1. TaPt<sub>8</sub>(110) (I4/mmm), 11.8-Å-thick slab: PET-MAD-S 1.6 (machine-learned potential) surface formation energy 1.86 J m-2
2. CaTi<sub>2</sub>WO<sub>8</sub>(010) (C2/m), 9.6-Å-thick slab: HSEsol+SOC calculated smallest valence-to-conduction band gap at the same k-point 3.400 eV
3. SrReO<sub>3</sub>(100) (C2/m), 12.3-Å-thick slab: HSEsol+SOC electron affinity χ 2.16 eV
4. Ru<sub>2</sub>CoCuAl<sub>2</sub> (P4/mmm): SevenNet-0 (machine-learned potential) volume per atom 13.0 A^3/atom
5. V<sub>15</sub>Al (Pm-3m): TM electronic DOS in a window of about ±0.4 eV centered on the Fermi energy 1.451 states/eV per atom
6. TaPd2 (Immm), (010) surface, 5.8 Å film: HISS calculated bandgap energy 0.00 eV
7. Fe<sub>3</sub>PtAl<sub>4</sub> (P4/mmm), neutral V<sub>Fe</sub> (site 1 of 3), cell size N<sub>atoms</sub> = 32: v2-sregTM electronic DOS in a window of about ±0.4 eV centered on the Fermi energy 0.714 states/eV per atom, electron spin polarization in an energy window around E<sub>F</sub> -33.29 %, largest local magnetic moment (spin contribution) 1.512 μB
8. Mn<sub>2</sub>AlSi (P4/mmm), Sb<sub>Si</sub>, 1 in every 8 substituted: DFT-HSE06 (remark: doubtful: it includes the strain energy of another functional's geometry) substitutional energy 1.66 eV
9. VCr3 (Cmcm): DFT-HSE06 (remark: doubtful: it includes the strain energy of another functional's geometry) enthalpy of formation 0.70 eV per atom
10. Cs<sub>2</sub>AgCl (Cmcm): DFT-r2SCAN cell parameter a 5.110 Å, unit-cell parameter b 28.18 Å, unit-cell parameter c 4.957 Å
11. Mn<sub>2</sub>SCl<sub>2</sub> (C2/m), Cr<sub>Mn</sub>, 1 in every 12 substituted: DD-r2SCANH (remark: doubtful) calculated largest energy gap near the Fermi level 2.901 eV
12. Ba3SrPt2O9 (P-3m1): DFT-PBEsol electronic DOS in a window of about ±0.4 eV centered on the Fermi energy 0.620 states/eV per atom